Calculated properties

crystal	symmetry	case	theory	modulus of rigidity (G) [GPa]	Young's modulus [GPa]
cubic tungsten molybdenum carbide (W2Mo3C)	P4132, No. 213	spin-unpolarized	r2SCAN meta-GGA	65.5	183